Computed values

Task: estimate the r2SCAN+rVV10 result for the (10-1) surface of In2TeSe4 (C2/m).
Answer: surface formation energy 0.21 J m⁻²